RbCo2ScBr8 (space group C2/m, monoclinic) by r²SCAN+U+rVV10 -> E(VB) − E(VB−1) in the spin channel of the valence-band maximum 0.02 eV
KV(CO3)2 (space group P-1, triclinic) by r²SCAN+U -> E(VB) − E(VB−1) in the spin channel of the valence-band maximum 0.02 eV